{"compound": "Mg3CdTe4", "space_group": "P-43m", "system": "Ti on Cd's site, an ordered alloy", "method": "DD-RSH-CAM", "closest titanium–tellurium distance, charge state +1 [Å]": 2.74, "off-centre displacement of the Ti atom at charge +1 [Å]": 0.01, "closest titanium–tellurium distance, charge state 0 [Å]": 2.85, "off-centre displacement of the Ti atom at charge 0 [Å]": 0.00}
{"compound": "BiSbTe3", "space_group": "P2/m", "system": "bismuth-site titanium (Ti_Bi), an ordered alloy", "method": "HSE06", "closest titanium–tellurium distance, charge state +1 [Å]": 2.79, "off-centre displacement of the Ti atom at charge +1 [Å]": 0.29, "closest titanium–tellurium distance, charge state 0 [Å]": 2.86, "off-centre displacement of the Ti atom at charge 0 [Å]": 0.25, "closest titanium–tellurium distance, charge state -1 [Å]": 2.90, "off-centre displacement of the Ti atom at charge -1 [Å]": 0.18}